Crystal & Symmetry & Theory & Result \\
\hline
BaZn2Ti2O7 & Imm2 & r²SCAN with spin–orbit coupling & SOC-induced valence-band spin splitting 10 meV; conduction-band spin splitting Δ$_{c}$ 2 meV \\
IrAsBr$_{2}$ & #156 & r²SCAN with spin–orbit coupling & SOC-induced valence-band spin splitting 260 meV; conduction-band spin splitting Δ$_{c}$ 38 meV \\
LiPbClF2 & Cmcm & r²SCAN with spin–orbit coupling & SOC-induced valence-band spin splitting 0.00 meV; valence-band linear Rashba/Dresselhaus spin-splitting coefficient 0.00 eV Å; conduction-band spin splitting Δ$_{c}$ 0.00 meV; conduction-band spin-splitting coefficient α 0.00 eV Å \\
CaTeF$_{6}$ & #12 & r²SCAN with spin–orbit coupling & SOC-induced valence-band spin splitting 0.00 meV; valence-band linear Rashba/Dresselhaus spin-splitting coefficient 0.00 eV Å; conduction-band spin splitting Δ$_{c}$ 0.00 meV; conduction-band spin-splitting coefficient α 0.00 eV Å \\